Relaxed structures from a DFT study of an As vacancy near the interface of Al2O3 on As-terminated In0.5Ga0.5As(001)

They can include metastable forms and reference structures, such as a clean host or a free molecule. Learned potentials proposed many of the starting structures, and made any amorphous part.

A periodic cell (Al58As55Ga24H4In24O81, charge +1), relaxed in HSE06:
246
Lattice="11.849 0 0 0 11.7451 0 -0.5169 -0.4714 31.2563" pbc="T T T"
As 7.981 2.114 0.183
As 4.179 4.755 0.222
As 0.89 0.71 0.254
As 8.12 7.801 0.28
H 5.282 5.785 0.406
As 10.641 4.882 0.47
As 0.659 6.541 0.58
As 3.441 9.34 0.646
As 9.612 9.74 0.644
In 11.808 2.776 1.574
In 5.779 8.767 1.569
Ga 2.645 11.473 1.623
In 5.741 2.942 1.677
Ga 8.541 0.038 1.755
Ga 2.645 5.748 1.925
Ga 8.997 5.976 1.907
In 11.685 8.657 1.928
As 4.117 1.319 3.012
As 10.093 1.417 3.121
As 7.383 4.426 3.12
As 4.207 7.22 3.198
As 7.258 10.206 3.209
As 1.428 4.134 3.299
As 1.405 10.155 3.338
As 10.134 7.328 3.546
In 5.664 -0.059 4.65
Ga 8.696 2.853 4.595
Ga 2.853 2.738 4.683
In 5.721 5.732 4.703
Ga 2.821 8.653 4.7
In 11.596 11.65 4.683
In 11.728 5.666 4.776
Ga 8.647 8.787 4.795
As 1.424 1.318 6.147
As 7.329 1.378 6.092
As 4.179 4.215 6.169
As 10.04 4.252 6.167
As 1.46 7.195 6.181
As 7.287 7.243 6.175
As 4.149 10.166 6.158
As 10.056 10.212 6.216
Ga 8.688 -0.062 7.617
In 11.679 2.802 7.62
Ga 2.804 5.707 7.612
Ga 8.687 5.771 7.609
In 11.681 8.68 7.618
Ga 2.774 11.598 7.63
In 5.77 2.787 7.651
In 5.729 8.711 7.666
As 4.162 1.307 9.105
As 10.071 1.355 9.099
As 1.418 4.282 9.092
As 7.329 4.307 9.097
As 4.15 7.172 9.083
As 10.067 7.225 9.085
As 1.422 10.139 9.109
As 7.362 10.188 9.091
Ga 2.783 2.792 10.534
Ga 8.707 2.843 10.534
Ga 2.789 8.624 10.538
In -0.167 -0.111 10.559
In 5.788 -0.124 10.59
In 5.713 5.731 10.596
In 11.651 5.748 10.551
Ga 8.726 8.721 10.563
As 1.406 1.384 12.024
As 7.35 1.421 12.044
As 10.076 4.255 12.024
As 1.379 7.21 12.031
As 7.327 7.232 12.007
As 4.243 10.031 11.967
As 4.138 4.214 12.061
As 10.111 10.183 12.055
Ga 2.877 -0.175 13.264
Ga 8.679 5.74 13.415
Ga 8.784 0.003 13.469
Ga 2.674 5.645 13.451
In -0.195 2.843 13.564
In 5.735 2.792 13.61
In 5.799 8.641 13.601
In -0.155 8.71 13.551
As 1.576 10.242 14.824
As 4.102 1.176 14.887
As 4.069 7.047 14.89
As 10.008 7.176 14.889
As 7.452 10.289 14.892
As 7.374 4.334 15.031
As 10.157 1.352 15.119
As 1.372 4.268 15.108
Ga 2.958 8.769 16.243
Ga 2.337 2.22 16.339
Ga 8.957 8.916 16.293
In 5.702 -0.231 16.426
In 0.281 0.097 16.483
Ga 8.733 2.875 16.499
In 5.635 5.67 16.475
In 11.564 5.823 16.478
As 6.686 7.933 17.452
As 0.838 8.024 17.452
As 4.301 3.388 17.604
As 4.764 9.469 17.825
As 10.898 9.695 17.845
H 8.389 0.342 17.896
As 7.312 1.406 17.883
As 10.02 4.509 18.227
H 1.174 7.754 18.906
Al 2.993 3.959 19.439
Al 4.651 1.907 19.645
O 9.606 -0.287 19.692
O 4.681 0.23 19.823
O 1.399 4.614 19.833
O 6.86 5.891 19.824
O 0.076 1.93 19.94
Al -0.182 3.73 19.874
Al 8.627 5.702 19.927
Al 6.906 7.832 19.867
O 6.947 9.599 20.153
O 2.947 2.325 20.266
Al 10.436 1.001 20.407
O 8.778 7.47 20.361
Al 7.473 1.766 20.462
O 9.205 2.31 20.497
Al 8.332 10.654 20.485
O 3.804 5.163 20.555
Al 5.653 10.81 20.581
O 5.94 2.713 20.665
Al 1.551 1.35 20.825
Al 5.456 5.754 20.876
O 7.138 0.117 21.016
Al 2.13 5.81 21.083
O 5.442 7.521 21.094
O 1.173 -0.268 21.197
O 2.62 7.5 21.413
O 8.757 4.921 21.543
O 11.149 3.845 21.628
O 0.375 6.383 21.591
Al 9.79 8.227 21.653
O 9.122 9.864 21.849
O -0.353 8.85 21.854
Al 9.347 3.297 21.996
Al 4.117 8.344 21.993
O 4.687 10.096 21.973
O 10.561 0.695 22.187
Al 0.6 10.357 22.341
O 1.32 2.181 22.434
O 7.718 2.472 22.442
Al 6.01 3.264 22.405
O 6.233 5.072 22.37
Al 1.067 7.849 22.368
O 1.942 4.762 22.579
Al 0.156 5.029 22.647
O 4.323 2.82 22.814
Al 7.919 5.797 22.864
Al 2.657 3.228 22.957
O 9.133 7.16 22.965
O 1.911 9.394 23.007
Al -0.324 1.861 23.117
Al 9.709 10.836 23.195
Al 4.768 10.985 23.577
O 5.893 0.738 23.733
O 10.135 2.891 23.661
O 4.059 7.727 23.701
O 11.377 10.717 23.797
O 8.463 0.038 23.98
Al 7.465 1.528 23.982
O 1.171 7.332 24.076
O 3.538 0.529 24.209
O 6.266 3.119 24.311
O 8.374 4.766 24.285
O 6.103 9.984 24.322
Al 4.676 1.917 24.42
O 11.444 5.134 24.351
O 6.994 6.789 24.372
O 8.977 9.4 24.461
Al 8.729 7.672 24.635
Al 2.539 8.598 24.551
O 0.381 1.396 24.68
O 2.79 3.273 24.771
Al 5.261 7.093 24.803
O 3.755 9.96 24.848
Al 9.965 4.22 24.883
Al 7.677 10.452 24.891
Al 6.67 4.742 25.012
O 4.941 5.373 25.2
Al -0.026 -0.213 25.28
Al 0.682 6.234 25.355
Al 3.067 -0.322 25.74
Al 1.525 2.318 25.65
O 7.897 1.669 25.79
Al 3.457 4.591 25.869
O 1.378 10.728 25.896
O 2.28 5.824 26.002
O 9.561 7.005 25.954
Al 5.328 9.798 25.96
O 4.89 2.107 26.23
O 5.272 8.043 26.301
O 2.2 8.403 26.299
O 10.513 0.267 26.4
O 2.494 1.184 26.542
O 9.813 3.491 26.469
O 7.119 10.175 26.53
Al 9.481 1.726 26.634
O 0.724 3.457 26.58
Al 6.546 2.445 26.67
O 6.817 4.215 26.682
O 0.198 6.819 26.95
O 4.489 11.081 26.872
O 11.12 9.34 27.228
Al 10.441 7.664 27.323
Al 1.115 9.55 27.315
O 3.427 3.857 27.511
Al 2.055 6.972 27.514
Al 3.525 2.055 27.686
Al 10.703 10.949 27.902
Al 5.154 7.618 28.054
O 3.787 6.519 28.229
Al 7.77 9.993 28.169
O 6.908 2.045 28.323
Al 1.044 3.632 28.251
Al 9.67 3.743 28.343
Al 6.744 4.912 28.305
O 8.546 8.439 28.266
O 9.379 1.963 28.395
O 6.572 6.646 28.446
O 0.528 11.161 28.36
O 9.081 11.165 28.538
O 1.768 8.481 28.648
Al 4.804 11.185 28.646
O 1.916 2.155 28.827
O 8.435 4.949 28.765
O 1.621 5.328 28.785
O 4.697 9.157 28.788
O 4.54 1.315 28.933
O 11.288 4.122 28.87
O 10.32 6.786 28.902
Al 3.598 4.912 29.016
O 6.616 11.128 28.956
Al 7.985 0.805 29.135
Al 8.44 6.88 29.146
O 5.432 4.112 29.164
O 3.029 11.055 29.213
Al 1.589 0.439 29.421
Al -0.143 5.777 29.455
Al 3.052 9.293 29.596
Al 5.752 2.385 29.666
H 9.524 9.486 30.473

A periodic cell (Al58As55Ga24H4In24O81, net moment 1 μB), relaxed in HSE06:
246
Lattice="11.849 0 0 0 11.7451 0 -0.5169 -0.4714 31.2563" pbc="T T T"
As 0.881 0.707 0.245
As 7.978 2.114 0.165
As 4.178 4.757 0.221
As 8.117 7.808 0.267
H 5.281 5.788 0.401
As 10.643 4.885 0.466
As 0.66 6.546 0.579
As 3.429 9.338 0.642
As 9.61 9.748 0.633
In 11.804 2.775 1.57
In 5.771 8.771 1.564
Ga 2.639 11.475 1.619
Ga 8.537 0.044 1.744
In 5.744 2.942 1.667
Ga 2.645 5.751 1.923
Ga 8.994 5.98 1.897
In 11.681 8.665 1.923
As 4.116 1.321 3.003
As 10.088 1.419 3.116
As 7.382 4.43 3.112
As 4.205 7.223 3.197
As 7.256 10.21 3.199
As 1.426 4.136 3.293
As 1.401 10.161 3.337
As 10.131 7.332 3.538
In 5.662 -0.056 4.648
Ga 8.694 2.858 4.595
Ga 2.853 2.742 4.68
In 5.722 5.735 4.703
Ga 2.819 8.658 4.702
In 11.591 11.655 4.686
In 11.727 5.67 4.774
Ga 8.644 8.79 4.792
As 1.423 1.325 6.141
As 7.326 1.383 6.089
As 4.18 4.217 6.166
As 10.04 4.254 6.165
As 1.459 7.198 6.179
As 7.285 7.249 6.172
As 4.149 10.171 6.156
As 10.052 10.212 6.214
Ga 8.685 -0.06 7.621
In 11.68 2.806 7.626
Ga 2.805 5.709 7.616
Ga 8.687 5.776 7.612
In 11.679 8.683 7.625
Ga 2.771 11.607 7.63
In 5.769 2.789 7.66
In 5.728 8.716 7.673
As 4.158 1.31 9.106
As 10.073 1.354 9.096
As 1.421 4.286 9.094
As 7.33 4.313 9.097
As 4.149 7.177 9.085
As 10.067 7.223 9.088
As 1.42 10.149 9.105
As 7.357 10.195 9.096
Ga 2.784 2.795 10.548
Ga 8.709 2.844 10.537
Ga 2.784 8.632 10.545
In -0.169 -0.111 10.57
In 5.779 -0.121 10.607
In 5.714 5.734 10.606
In 11.656 5.751 10.566
Ga 8.726 8.725 10.571
As 1.407 1.382 12.03
As 7.343 1.432 12.042
As 10.089 4.243 12.028
As 1.378 7.224 12.036
As 7.329 7.236 12.012
As 4.236 10.032 11.981
As 4.136 4.223 12.071
As 10.11 10.182 12.062
Ga 2.866 -0.181 13.294
Ga 8.691 5.738 13.414
Ga 8.778 0.013 13.471
Ga 2.673 5.665 13.469
In -0.185 2.834 13.594
In 5.736 2.8 13.627
In 5.794 8.634 13.621
In -0.151 8.72 13.577
As 4.084 1.198 14.898
As 4.089 7.035 14.927
As 9.999 7.183 14.897
As 1.551 10.263 14.871
As 7.466 10.275 14.896
As 7.363 4.373 15.033
As 10.175 1.314 15.133
As 1.397 4.262 15.122
Ga 2.953 8.767 16.253
Ga 2.335 2.212 16.445
Ga 8.734 2.875 16.434
Ga 8.932 8.887 16.36
In 5.678 11.49 16.383
In -0.273 5.82 16.457
In 0.27 0.071 16.64
In 5.642 5.669 16.581
As 0.846 7.996 17.478
As 6.687 7.952 17.48
As 4.333 3.396 17.604
H 8.393 0.326 17.833
As 7.316 1.391 17.818
As 4.755 9.491 17.852
As 10.876 9.634 17.878
As 10.037 4.531 18.239
H 1.193 7.677 18.92
Al 3.008 3.965 19.42
Al 4.654 1.918 19.639
O 9.61 -0.264 19.706
O 1.42 4.625 19.837
O 4.669 0.246 19.851
O 0.091 1.959 19.916
Al -0.161 3.758 19.877
Al 8.675 5.723 19.949
O 6.904 5.892 19.852
Al 6.926 7.823 19.89
O 6.953 9.586 20.188
Al 10.429 1.073 20.324
Al 7.471 1.751 20.335
O 2.954 2.335 20.256
O 8.783 7.492 20.425
O 9.176 2.35 20.463
Al 8.333 10.648 20.468
O 3.821 5.155 20.561
Al 5.646 10.801 20.561
O 5.972 2.709 20.653
Al 1.562 1.346 20.795
Al 5.478 5.735 20.871
O 7.146 0.127 20.973
Al 2.15 5.804 21.086
O 5.452 7.501 21.108
O 1.125 -0.261 21.174
O 2.623 7.496 21.418
O 8.812 4.911 21.556
O 0.382 6.364 21.591
O 11.201 3.77 21.683
Al 9.761 8.264 21.743
O -0.359 8.835 21.871
O 9.135 9.935 21.888
Al 9.331 3.268 22.019
Al 4.129 8.332 21.992
O 4.686 10.088 21.963
O 10.53 0.85 22.14
Al 0.608 10.341 22.319
O 1.372 2.171 22.409
Al 6.046 3.233 22.403
O 6.257 5.046 22.365
Al 1.063 7.835 22.365
O 7.742 2.46 22.492
O 1.962 4.762 22.587
Al 0.176 5.028 22.662
O 4.35 2.809 22.799
Al 2.691 3.226 22.935
Al 7.93 5.767 22.852
O 9.101 7.145 23.009
O 1.907 9.391 23
Al 9.772 11.143 22.996
Al -0.295 2.002 23.068
Al 4.78 10.982 23.565
O 5.9 0.733 23.73
O 10.128 2.924 23.701
O 4.054 7.722 23.704
O 11.35 10.796 23.713
O 8.479 0.002 23.986
Al 7.472 1.504 24.004
O 1.173 7.331 24.076
O 3.545 0.529 24.197
O 6.256 3.116 24.335
O 8.366 4.759 24.285
O 6.108 9.974 24.304
Al 4.684 1.916 24.416
O -0.386 5.136 24.358
O 6.96 6.718 24.437
Al 2.541 8.6 24.541
O 0.378 1.439 24.633
Al 8.701 7.548 24.723
O 8.942 9.235 24.66
O 2.8 3.268 24.756
Al 5.234 7.081 24.826
O 3.755 9.962 24.831
Al 9.957 4.27 24.916
Al 7.713 10.369 24.873
Al 6.656 4.761 25.006
Al -0.036 -0.176 25.219
O 4.91 5.362 25.208
Al 0.687 6.236 25.36
Al 1.523 2.325 25.63
Al 3.053 -0.325 25.718
O 7.905 1.668 25.79
O 1.348 10.73 25.847
Al 3.442 4.58 25.869
Al 5.33 9.812 25.946
O 2.283 5.829 26.007
O 9.586 6.807 25.989
O 4.883 2.093 26.234
O 5.254 8.054 26.307
O 2.198 8.413 26.288
O 10.526 0.283 26.374
O 2.478 1.179 26.525
O 9.811 3.501 26.485
O 7.08 10.214 26.523
Al 9.488 1.736 26.627
Al 6.543 2.454 26.648
O 0.734 3.466 26.57
O 6.808 4.224 26.679
O 4.458 11.072 26.869
O 0.212 6.819 26.958
O 11.107 9.314 27.206
Al 10.436 7.628 27.311
Al 1.099 9.549 27.289
O 3.417 3.846 27.512
Al 2.057 6.982 27.51
Al 3.522 2.04 27.671
Al 10.695 10.935 27.855
Al 5.144 7.624 28.057
Al 7.762 9.988 28.135
Al 1.042 3.624 28.245
O 3.779 6.52 28.233
O 8.539 8.424 28.22
O 6.902 2.041 28.304
Al 9.662 3.742 28.347
Al 6.734 4.912 28.301
O 0.518 11.145 28.333
O 9.376 1.958 28.393
O 6.561 6.646 28.446
O 9.077 11.158 28.5
O 1.761 8.487 28.635
Al 4.797 11.177 28.639
O 1.904 2.14 28.814
O 8.424 4.948 28.771
O 1.621 5.314 28.794
O 4.687 9.159 28.798
O 4.534 1.308 28.926
O 11.285 4.115 28.867
O 10.318 6.781 28.908
Al 3.586 4.907 29.013
O 6.614 11.119 28.953
Al 7.979 0.797 29.111
Al 8.436 6.877 29.133
O 5.424 4.108 29.159
O 3.018 11.055 29.212
Al 1.572 0.427 29.404
Al -0.145 5.768 29.458
Al 5.75 2.379 29.648
Al 3.037 9.296 29.592
H 9.52 9.497 30.46

A periodic cell (Al58As55Ga24H4In24O81, charge -1), relaxed in HSE06:
246
Lattice="11.849 0 0 0 11.7451 0 -0.5169 -0.4714 31.2563" pbc="T T T"
As 0.879 0.704 0.236
As 7.98 2.119 0.156
As 4.175 4.756 0.211
As 8.113 7.801 0.259
H 5.279 5.786 0.399
As 10.632 4.87 0.454
As 0.649 6.537 0.571
As 3.423 9.333 0.636
As 9.606 9.743 0.629
In 11.799 2.768 1.569
In 5.764 8.765 1.565
Ga 2.634 11.471 1.615
Ga 8.539 0.042 1.737
In 5.741 2.935 1.656
Ga 2.638 5.749 1.914
Ga 8.986 5.969 1.887
In 11.675 8.657 1.919
As 4.111 1.317 2.997
As 10.085 1.413 3.116
As 7.373 4.423 3.107
As 4.197 7.217 3.196
As 7.253 10.209 3.192
As 1.422 4.134 3.287
As 1.393 10.155 3.333
As 10.122 7.321 3.53
In 5.656 -0.062 4.647
Ga 8.687 2.852 4.597
Ga 2.846 2.737 4.678
In 5.715 5.728 4.705
Ga 2.811 8.653 4.705
In 11.585 11.649 4.692
In 11.719 5.662 4.776
Ga 8.636 8.78 4.79
As 1.415 1.324 6.138
As 7.317 1.378 6.089
As 4.173 4.21 6.166
As 10.033 4.246 6.165
As 1.45 7.192 6.18
As 7.276 7.244 6.17
As 4.141 10.166 6.155
As 10.041 10.201 6.212
Ga 8.674 -0.069 7.627
In 11.673 2.8 7.634
Ga 2.797 5.703 7.625
Ga 8.679 5.77 7.616
In 11.669 8.676 7.636
Ga 2.761 11.605 7.633
In 5.759 2.781 7.67
In 5.72 8.711 7.678
As 4.146 1.303 9.112
As 10.067 1.343 9.096
As 1.413 4.28 9.101
As 7.323 4.309 9.1
As 4.14 7.174 9.089
As 10.056 7.213 9.093
As 1.41 10.149 9.105
As 7.342 10.193 9.102
Ga 8.7 2.832 10.543
In 5.76 -0.129 10.628
In 11.669 -0.12 10.585
Ga 2.774 2.788 10.565
In 5.702 5.727 10.615
In 11.647 5.745 10.583
Ga 2.77 8.632 10.555
Ga 8.716 8.72 10.58
As 1.399 1.369 12.044
As 7.327 1.429 12.044
As 10.09 4.219 12.034
As 1.363 7.233 12.042
As 7.316 7.232 12.015
As 4.213 10.026 12.002
As 4.122 4.224 12.082
As 10.097 10.172 12.073
Ga 2.839 -0.197 13.343
Ga 8.689 5.725 13.407
Ga 8.768 0.017 13.48
Ga 2.654 5.674 13.48
In -0.19 2.809 13.627
In 5.719 2.793 13.639
In 5.777 8.623 13.64
In -0.154 8.729 13.606
As 4.059 1.213 14.923
As 9.984 7.174 14.893
As 1.499 10.289 14.943
As 7.465 10.257 14.903
As 7.345 4.387 15.027
As 4.075 7.027 14.956
As 1.408 4.251 15.131
As 10.184 1.266 15.16
Ga 2.916 8.761 16.273
Ga 8.726 2.857 16.379
In 11.568 5.801 16.436
Ga 8.9 8.843 16.397
In 5.651 11.467 16.361
Ga 2.328 2.222 16.549
In 5.644 5.671 16.629
In 0.244 0.055 16.851
As 0.825 7.947 17.512
As 6.659 7.959 17.497
As 4.373 3.424 17.611
H 8.386 0.309 17.789
As 7.309 1.375 17.774
As 4.727 9.501 17.876
As 10.816 9.541 17.921
As 10.037 4.523 18.238
H 1.188 7.575 18.938
Al 3.017 3.976 19.404
Al 4.665 1.937 19.64
O 9.607 -0.252 19.7
O 1.431 4.636 19.834
O 4.661 0.267 19.872
O 0.102 1.976 19.921
Al -0.151 3.771 19.867
Al 8.691 5.719 19.944
O 6.92 5.886 19.861
Al 6.935 7.816 19.895
O 6.956 9.578 20.2
Al 10.437 1.087 20.296
Al 7.479 1.734 20.253
O 2.966 2.356 20.261
O 8.782 7.486 20.437
O 9.168 2.351 20.454
Al 8.338 10.642 20.454
Al 5.642 10.798 20.535
O 6.007 2.707 20.647
O 3.828 5.157 20.567
Al 1.576 1.351 20.78
O 7.15 0.129 20.943
Al 5.49 5.726 20.869
Al 2.16 5.809 21.082
O 5.462 7.491 21.117
O 1.132 -0.253 21.169
O 2.629 7.501 21.42
O 8.835 4.905 21.554
O 0.389 6.366 21.593
O 11.219 3.759 21.691
Al 9.767 8.271 21.737
O -0.353 8.84 21.871
O 9.142 9.945 21.886
Al 9.334 3.254 22.017
Al 4.141 8.332 21.986
O 4.69 10.088 21.956
O 10.536 0.878 22.122
Al 0.613 10.347 22.309
O 1.395 2.17 22.4
Al 6.076 3.223 22.396
O 6.274 5.041 22.368
Al 1.069 7.841 22.361
O 7.764 2.469 22.529
O 1.973 4.766 22.586
Al 0.187 5.029 22.66
O 4.374 2.811 22.79
Al 7.948 5.764 22.837
Al 2.713 3.229 22.912
Al -0.279 2.03 23.043
O 9.107 7.149 23.01
O 1.909 9.4 22.998
Al 9.781 11.177 22.966
Al 4.79 10.987 23.552
O 5.912 0.735 23.737
O 10.142 2.932 23.705
O 4.059 7.73 23.702
O 11.35 10.812 23.697
O 8.492 -0.003 23.985
Al 7.486 1.5 24.013
O 1.181 7.339 24.074
O 3.555 0.538 24.188
O 8.375 4.772 24.285
O 6.114 9.973 24.295
Al 4.695 1.925 24.413
O 6.258 3.119 24.352
O -0.376 5.143 24.355
O 6.962 6.722 24.446
Al 2.547 8.609 24.532
O 0.387 1.452 24.615
O 2.817 3.273 24.743
Al 8.703 7.533 24.727
O 8.943 9.217 24.689
Al 5.238 7.09 24.825
O 3.761 9.972 24.823
Al 9.965 4.278 24.912
Al 7.722 10.362 24.866
Al 6.661 4.773 24.996
Al -0.031 -0.16 25.201
O 4.913 5.372 25.204
Al 0.695 6.242 25.354
Al 1.534 2.334 25.612
Al 3.057 -0.315 25.706
O 7.917 1.671 25.793
O 1.35 10.741 25.835
Al 3.447 4.586 25.86
Al 5.334 9.823 25.937
O 2.291 5.838 26.002
O 9.596 6.794 25.991
O 4.886 2.094 26.235
O 5.255 8.067 26.305
O 2.205 8.425 26.281
O 10.539 0.295 26.367
O 2.481 1.188 26.515
O 9.82 3.51 26.484
O 7.079 10.229 26.516
Al 9.499 1.746 26.624
Al 6.549 2.468 26.633
O 0.748 3.475 26.557
O 6.813 4.237 26.672
O 4.457 11.077 26.865
O 0.222 6.826 26.953
O 11.113 9.319 27.2
Al 10.445 7.631 27.302
Al 1.105 9.56 27.28
O 3.421 3.853 27.504
Al 2.066 6.994 27.502
Al 3.529 2.046 27.66
Al 10.701 10.942 27.843
Al 5.149 7.635 28.053
Al 7.765 9.999 28.125
Al 1.051 3.632 28.233
O 3.784 6.531 28.228
O 8.539 8.434 28.215
O 6.906 2.055 28.293
Al 9.667 3.752 28.346
Al 6.739 4.922 28.294
O 0.525 11.151 28.324
O 9.383 1.967 28.39
O 6.564 6.656 28.437
O 9.081 11.168 28.486
O 1.767 8.498 28.626
Al 4.8 11.186 28.633
O 1.907 2.146 28.806
O 8.429 4.96 28.764
O 1.628 5.322 28.785
O 4.691 9.168 28.798
O 4.538 1.316 28.92
O 11.294 4.126 28.855
O 10.324 6.792 28.901
O 6.618 11.128 28.945
Al 3.591 4.916 29.005
Al 7.983 0.809 29.102
Al 8.439 6.887 29.127
O 5.427 4.12 29.152
O 3.023 11.064 29.211
Al 1.575 0.435 29.399
Al -0.135 5.778 29.445
Al 5.754 2.39 29.64
Al 3.04 9.305 29.589
H 9.521 9.492 30.457

A periodic cell (Al58As56Ga24H4In24O81), relaxed in r2SCAN:
247
Lattice="11.849 0 0 0 11.7451 0 -0.5169 -0.4714 31.2563" pbc="T T T"
As 0.9 0.692 0.243
As 7.992 2.096 0.203
As 4.161 4.728 0.225
As 8.12 7.767 0.26
As 10.618 4.822 0.446
H 5.267 5.748 0.447
As 0.644 6.488 0.547
As 3.447 9.324 0.647
As 9.611 9.72 0.638
In 11.794 2.734 1.576
In 5.778 8.724 1.57
Ga 2.63 11.438 1.627
In 5.736 2.91 1.672
Ga 8.533 0.006 1.751
Ga 2.62 5.707 1.92
Ga 8.991 5.934 1.887
In 11.681 8.605 1.909
As 4.102 1.283 3.006
As 10.079 1.373 3.129
As 7.375 4.394 3.12
As 4.182 7.176 3.199
As 7.255 10.168 3.211
As 1.418 4.091 3.303
As 1.387 10.109 3.333
As 10.118 7.284 3.534
Ga 8.677 2.81 4.59
In 5.644 11.643 4.644
Ga 2.843 2.693 4.679
In 5.699 5.684 4.702
Ga 2.8 8.609 4.696
In 11.572 11.592 4.687
In 11.707 5.62 4.773
Ga 8.633 8.735 4.787
As 1.419 1.26 6.131
As 7.313 1.332 6.087
As 4.124 10.121 6.148
As 4.161 4.163 6.173
As 10.017 4.203 6.162
As 1.444 7.147 6.176
As 7.273 7.194 6.168
As 10.028 10.15 6.22
In 11.664 2.739 7.596
Ga 2.782 5.656 7.605
Ga 8.662 5.716 7.605
In 11.654 8.616 7.626
Ga 2.751 11.543 7.628
Ga 8.655 11.624 7.612
In 5.752 2.73 7.66
In 5.703 8.662 7.653
As 4.133 1.249 9.103
As 10.054 1.29 9.068
As 1.401 4.217 9.067
As 7.32 4.252 9.099
As 4.121 7.127 9.069
As 10.032 7.157 9.09
As 1.402 10.079 9.105
As 7.322 10.138 9.087
Ga 2.761 2.741 10.525
Ga 8.708 2.771 10.514
In 11.614 5.646 10.54
Ga 2.757 8.56 10.542
In 11.644 11.564 10.549
In 5.689 5.688 10.582
Ga 8.675 8.659 10.554
In 5.739 11.555 10.61
As 1.374 1.326 11.998
As 7.354 1.354 12.01
As 10.068 4.144 12.038
As 4.114 4.168 12.039
As 1.361 7.097 11.998
As 7.29 7.176 12.011
As 4.168 9.985 11.992
As 10.059 10.114 12.029
Ga 2.783 11.522 13.301
Ga 8.652 5.648 13.384
Ga 8.743 -0.074 13.47
In 5.766 2.766 13.549
Ga 2.663 5.578 13.467
In -0.206 8.589 13.47
In -0.196 2.72 13.609
In 5.735 8.585 13.611
As 4.145 1.155 14.799
As 9.962 7.078 14.837
As 1.401 10.173 14.782
As 3.997 7.009 14.917
As 7.406 10.228 14.889
As 7.342 4.311 15.028
As 1.374 4.167 15.137
As 10.088 1.274 15.153
Ga 2.844 8.787 16.216
Ga 8.78 8.713 16.279
In 5.666 -0.237 16.425
Ga 2.703 2.364 16.382
Ga 8.676 2.847 16.522
In 5.622 5.679 16.51
In 11.51 5.729 16.455
In -0.141 11.412 16.579
As 0.748 7.909 17.473
As 6.586 7.938 17.479
As 4.438 3.513 17.696
As 2.051 0.45 17.77
As 4.624 9.513 17.799
H 8.37 0.309 17.9
As 7.287 1.37 17.914
As 10.62 9.376 17.903
As 9.954 4.504 18.219
H 1.069 7.612 18.925
Al 2.979 4.035 19.455
O 9.673 -0.242 19.714
Al 4.625 1.988 19.756
O 1.39 4.694 19.848
O 6.835 5.96 19.817
O 4.719 0.312 19.919
Al -0.204 3.814 19.874
Al 8.595 5.745 19.928
Al 6.907 7.894 19.887
O 0.034 2.031 19.97
Al 1.617 1.118 20.055
O 6.958 9.674 20.119
O 2.924 2.438 20.34
O 8.767 7.516 20.363
Al 10.444 1.077 20.453
Al 7.473 1.816 20.514
O 9.184 2.353 20.514
O 3.821 5.278 20.475
Al 8.376 10.696 20.477
Al 5.701 10.885 20.65
O 5.964 2.798 20.673
Al 5.448 5.836 20.887
O 7.195 0.158 21.072
Al 2.172 5.923 21.089
O 5.455 7.608 21.115
O 1.177 -0.038 21.293
O 2.618 7.624 21.379
O 11.028 4.018 21.535
O 8.652 4.974 21.539
Al 9.832 8.258 21.642
O 0.447 6.334 21.721
O -0.3 8.89 21.799
O 9.142 9.891 21.849
Al 9.344 3.393 21.984
Al 4.107 8.423 22.008
O 4.712 10.16 21.997
O 10.541 0.738 22.234
Al 0.658 10.428 22.313
Al 6.015 3.34 22.422
O 6.189 5.151 22.399
Al 1.066 7.868 22.406
O 7.706 2.53 22.459
O 2.256 5.009 22.634
Al 0.368 4.792 22.663
O 4.345 2.815 22.774
O 1.027 2.937 22.866
Al 7.902 5.884 22.881
Al 2.729 3.386 22.966
O 9.177 7.204 22.962
O 1.955 9.461 23.003
Al -0.351 1.907 23.187
Al 9.739 10.909 23.164
Al 4.779 11.045 23.595
O 10.099 2.946 23.66
O 4.069 7.779 23.709
O 5.89 0.784 23.769
O 11.395 10.695 23.773
O 8.474 0.079 23.972
Al 7.47 1.564 23.983
O 1.168 7.463 24.149
O 3.522 0.574 24.22
O 6.249 3.169 24.332
O 8.373 4.836 24.304
O -0.33 5.139 24.347
O 7.03 6.905 24.34
O 6.128 10.027 24.325
Al 4.65 1.982 24.438
O 9.018 9.446 24.491
Al 8.772 7.722 24.628
Al 2.554 8.662 24.575
O 0.414 1.319 24.674
O 2.973 3.279 24.803
Al 5.301 7.161 24.79
Al 10 4.296 24.865
O 3.787 10.008 24.862
Al 7.707 10.491 24.892
Al 6.696 4.756 25.047
O 5.004 5.445 25.243
Al -0.018 -0.265 25.272
Al 0.714 6.25 25.332
Al 1.577 2.33 25.55
Al 3.076 -0.293 25.752
O 7.918 1.696 25.794
Al 3.523 4.639 25.889
O 9.593 7.011 25.946
O 1.402 10.712 25.901
O 2.321 5.85 25.991
Al 5.357 9.847 25.965
O 4.926 2.082 26.27
O 5.313 8.092 26.309
O 2.29 8.436 26.349
O 10.519 0.259 26.39
O 9.845 3.525 26.448
O 2.498 1.21 26.539
O 0.79 3.462 26.519
O 7.144 10.239 26.54
Al 9.52 1.751 26.603
Al 6.573 2.44 26.696
O 6.839 4.211 26.711
O 4.497 11.105 26.9
O 0.242 6.825 26.953
O 11.151 9.35 27.226
Al 10.489 7.671 27.301
Al 1.154 9.561 27.335
O 3.477 3.878 27.524
Al 2.101 6.988 27.507
Al 3.558 2.067 27.669
Al 10.722 10.962 27.901
Al 5.188 7.644 28.049
Al 1.076 3.637 28.2
O 3.827 6.535 28.236
Al 7.786 10.022 28.176
Al 9.699 3.764 28.311
Al 6.767 4.919 28.324
O 8.548 8.463 28.269
O 9.409 1.981 28.374
O 6.933 2.063 28.357
O 6.601 6.656 28.438
O 0.55 11.179 28.36
O 9.11 11.178 28.566
O 1.771 8.478 28.682
Al 4.82 11.202 28.668
O 1.931 2.174 28.825
O 11.322 4.147 28.825
O 8.468 4.967 28.762
O 1.661 5.338 28.766
O 4.719 9.17 28.813
O 10.346 6.809 28.889
O 4.548 1.333 28.953
Al 3.625 4.927 29.025
O 6.634 11.15 28.977
Al 8.024 0.827 29.143
Al 8.461 6.894 29.121
O 5.461 4.133 29.204
O 3.041 11.062 29.234
Al 1.608 0.46 29.415
Al -0.095 5.801 29.398
Al 3.068 9.296 29.607
Al 5.764 2.396 29.688
H 9.524 9.468 30.466
